formula  space group  theory  remark  E_form [eV per atom]
Ba2KO6Cl  R-3m  r2SCAN  -  -1.4
Co7Mo  P-6m2  r2SCAN  doubtful  0.1